Computed values

| compound | symmetry | system | method | remark | surface energy [J/m2] |
|---|---|---|---|---|---|
| (110) Rh4PtGa5 surface | P4/mmm, No. 123 | 8.3-Å-thick slab | GAM | doubtful: it includes the strain energy of another functional's geometry | 1.4 |
| (10-10) In3PAs2 surface | P-3m1, No. 164 | 10.2-Å-thick slab | HISS | doubtful: it includes the strain energy of another functional's geometry | 0.7 |
| HfZrSbAs | P-3m1 | (11-20) surface, 5.8 Å film | PET-MAD-S 1.6 (machine-learned potential) | - | 1.5 |
| AlB2 | P6/mmm | (10-11) surface, 14.2 Å film | DFT-LDA | doubtful: it includes the strain energy of another functional's geometry | 1.8 |
| NbWMo2 | F-43m | (110) surface, 4.5 Å film | HSE06 hybrid DFT | doubtful: it includes the strain energy of another functional's geometry | 3.1 |
| (11-20) ZrInSeS surface | R3m, No. 160 | 7.2-Å-thick slab | optB86b-vdW | doubtful: it includes the strain energy of another functional's geometry | 0.8 |
| (10-10) CoMoP2 surface | P63/mmc, No. 194 | 14.2-Å-thick slab | HSE06 hybrid DFT | doubtful: it includes the strain energy of another functional's geometry | 2.3 |
| (001) Ca3Pd4Bi2 surface | C2/m, No. 12 | 8.9-Å-thick slab | r2SCAN+SOC | - | 0.8 |
| (001) Al12Si surface | Im-3, No. 204 | 11.4-Å-thick slab | rev-vdW-DF2 | doubtful: it includes the strain energy of another functional's geometry | 1.0 |
| MnFeAl4 | P4/mmm | (101) surface, 5.6 Å film | SevenNet-l3i5 (machine-learned potential) | - | 1.7 |
| (11-20) HfTe surface | P-6m2, No. 187 | 9.2-Å-thick slab | r2SCAN+SOC | doubtful: it includes the strain energy of another functional's geometry | 1.1 |
| (100) La4Cu2O surface | I4/mmm, No. 139 | 4.9-Å-thick slab | HISS | doubtful: it includes the strain energy of another functional's geometry | 0.9 |
| (10-10) Ta2PdAl3 surface | P63/mmc, No. 194 | 13.4-Å-thick slab | EAM (force field) | - | 1.3 |
| (11-20) Ti4Ru surface | R-3m, No. 166 | 8.8-Å-thick slab | r2SCAN meta-GGA | - | 2.2 |
| (11-20) HfTaGaC surface | P-3m1, No. 164 | 7.9-Å-thick slab | HSE06 hybrid DFT | doubtful: it includes the strain energy of another functional's geometry | 2.6 |
| HfZrBiSb | P-3m1 | (11-20) surface, 10.3 Å film | DFT (PBEsol) | - | 1.3 |